First-principles data

HSE06 hybrid DFT predicts that a (100) film of Pb2SnS3 (about 8 Å thick ({110} on the underlying cubic axes), with Hg for the outermost Pb) has a computed Eg of 0.9 eV.
DFT-LDA gives the (101) surface of La3Zn2 (space group I4/mmm) (7.3 Å film) a work function φ of 3.2 eV.
r2SCAN+SOC gives a Pt-on-Au substitution (Pt_Au) (next to 6 Bi and 2 Cu) in Bi3Sn3Cu4Au2 (space group P3m1) (1 in every 6 substituted) an electronic density of states near the Fermi level (within about 0.4 eV) of 0.393 states/eV per atom.
GGA-PBEsol predicts that In substituting for Ir in W6IrCo (space group Pm-3) (1 in 4) has a cell parameter a of 4.936 Å, a ⟨dNN⟩ (dopant site, 12-fold coordination) of 2.792 Å and a change in average atomic volume of 0.795 %.
PET-OMAD-S (machine-learned potential) gives GaB4As3PSb (space group P1) a ΔEf of 0.0 eV per atom.
DD-RSH-CAM predicts that a neutral missing Os atom (v_Os) in OsLi4H6 (space group R-3c) (supercell of 44 atoms) (remark: doubtful) has a computed max. energy gap near EF of 2.437 eV and a computed highest occupied to lowest unoccupied eigenvalue gap of 2.437 eV.
r2SCAN meta-GGA predicts that CaP2 (space group P21/m) has a mean atomic volume of 20 Å3/atom.
GGA-PBEsol predicts that the (110) surface of VMnRuCo (space group F-43m) (6.2 Å film) (remark: doubtful) has a work function φ of 4.8 eV.
PET-OMAD-S (machine-learned potential) predicts that Zn substituting for Al (site 3 of 3) in Sr2Au3AgAl4 (space group C222) (1 in 12) has a substitution energy of 0.3 eV.
GGA-PBEsol predicts that a (0001) film of Mg6Ir2Rh (about 8 Å thick (on the ordered crystal's own axes), with Hg for the outermost Mg) has an electronic density of states near the Fermi level (within about 0.2 eV) of 0.456 states/eV per atom.
GGA-PBEsol gives the (010) facet of NiNb5 (space group Cmmm) (slab thickness = 13.2 Å) a work function φ of 4.7 eV.
GGA-PBEsol gives a Hf-on-Bi substitution (Hf_Bi) in AlBiF6 (space group R-3) (1 in every 4 substituted) a substitution energy of -3.3 eV.
optB88-vdW gives a (001)-oriented film of Pd2Ti (approximately 9 Å thick) a work function φ of 4.9 eV.
r2SCAN meta-GGA predicts that a 2D slab of WO2Cl2 has a valence band maximum below the vacuum level of 8.4 eV.
TPSSh predicts that ordered Ba0.5Sr0.5S6 (space group C2) (remark: doubtful: it includes the strain energy of another functional's geometry) has an E_mix (ref. BaS6 and SrS6, both C2/c) of -0.541 meV atom⁻¹.
MACE-MPA-0+D3(BJ) (machine-learned potential) gives neutral S on the Se site (S_Se) (site 2 of 3) in ordered Hf0.75Zr0.25S1.25Se0.75 (space group P3m1) (pure-element reservoirs, 36-atom supercell) an E_form of -0.5 eV.
GGA-PBEsol gives a Te-on-As substitution (Te_As) in ordered In0.6Ga0.4P0.8As0.2 (space group I-4m2) (1 in every 5 substituted) a computed max. energy gap near EF of 0.539 eV and a computed highest occupied to lowest unoccupied eigenvalue gap of 0.000 eV.
MACE-MPA-0+D3(BJ) (machine-learned potential) gives a neutral missing In atom (v_In) (site 2 of 7) in ordered In0.875Ga0.125As0.75Sb0.25 (space group Pm) (pure-element reservoirs, 32-atom supercell) an E_form of 1.2 eV.
HSE06 hybrid DFT gives the (100) surface of Hf2IrSi2 (space group P4/mbm) (9.3 Å film) (remark: doubtful) an electronic density of states near the Fermi level (within about 0.2 eV) of 0.296 states/eV per atom.
HSE06 hybrid DFT predicts that a Ge-on-Ga substitution (Ge_Ga) (site 3 of 3) in ordered In0.125Ga0.5Al0.375P (space group Pm) (1 in every 8 substituted) (remark: doubtful: it includes the strain energy of another functional's geometry) has a substitution energy of 2.0 eV.
TPSS predicts that the (010) surface of NaAuI3 (space group C2/m) (8.1 Å film) (remark: doubtful: it includes the strain energy of another functional's geometry) has an E_surf of 0.0 J/m^2.
DFT-LDA gives the (100) facet of Pd2CeSi2 (space group I4/mmm) (slab thickness = 8.3 Å) a magnetic moment per atom of 0.1 μB per atom.
HSE06+D3(BJ) predicts that Pt2VS4Te2 (space group P-1) has an electronic density of states near the Fermi level (within about 0.4 eV) of 0.212 states/eV per atom, a spin polarization near the Fermi level of 21.31 % and a max. atomic spin moment ms of 1.810 μ_B.
r2SCAN meta-GGA predicts that a Mo-on-Ag substitution (Mo_Ag) (3-fold site) in Ag4TeO4S (space group P213) (1 in every 16 substituted) (remark: doubtful: the moment doesn't fit the electron count, so bands are partly filled on this k-mesh) has a total magnetization of the cell of 4.75 μ_B and a max. atomic spin moment ms of 2.850 μ_B.